Calculated properties

monoclinic CaGe$_2$O$_5$
functional: r²SCAN+rVV10
formation energy: -2.3 eV per atom

NaLiZnO2 (space group C2/m)
functional: DD-r²SCANH with spin-orbit coupling
calculated band gap: 5.0 eV

RuRhSb$_2$ (ruthenium rhodium antimonide) (space group P2$_1$/m), pair: Rh Ru
functional: a learned potential, in random cells that it relaxed and DFT didn't
ordering energy by a learned potential, in cells that it relaxed and DFT didn't: -3 meV per atom

CaBaPCl (space group R3m)
functional: r²SCAN+rVV10
formation energy: -1.9 eV per atom

BaN$_3$Cl (space group P2$_1$/m)
functional: r2SCAN
remark: without LO-TO splitting
highest zone-center phonon: 2141 cm⁻¹

NaCaCu$_2$Ge$_2$ (sodium calcium copper germanide) (space group P$\bar{3}$m1)
functional: r2SCAN
magnetic moment: 0.0 μB per atom

ZnGaAl$_2$Sb$_4$ (zinc gallium aluminum antimonide) (space group I$\bar{4}$2m)
functional: r2SCAN
magnetic moment: 0.0 μB per atom

Ca-Hg-Al compound Ca$_2$HgAl$_2$ (space group I4/mmm)
functional: PBEsol
magnetic moment: 0.0 μB per atom

rock-salt ThC, compare: elements
functional: RPBE
volume in RPBE: 19.44 Å³ per atom
formation energy in RPBE: -0.277 eV per atom
expt.: formation enthalpy -0.6504 eV/atom (cubic, 298 K)

In$_2$MgGeO$_6$ (space group R3)
functional: r2SCAN
formation energy: -2.0 eV per atom

Li3Zn2Si2 (space group P3m1)
functional: r²SCAN+rVV10
calculated band gap: 0.0 eV

Ca$_4$LaN$_3$ (calcium lanthanum nitride) (space group R$\bar{3}$m)
functional: r2SCAN
density: 3.09 g/cm³
energy above competing phases: 12 meV/atom
cohesive energy: 4.37 eV/atom
states at Fermi level: 0.20 per eV per atom

Na2Mo2O7 (space group P21)
functional: r²SCAN+rVV10
calculated band gap: 2.4 eV

Si$_2$CN$_4$ (space group Aea2)
functional: r²SCAN+rVV10
volume: 13 Å³ per atom

Na$_3$SBr (space group R3c)
functional: PBEsol
least principal strain coefficient in a field along the polar axis: -4.4 pC/N
largest transverse coefficient e31,f of a clamped film: 0.16 C/m²
largest harvesting figure e31,f²/ε: 0.3 GPa

HfCu$_2$P$_2$ (hafnium copper phosphide) (space group P$\bar{3}$m1)
functional: r2SCAN
formation energy: -0.7 eV per atom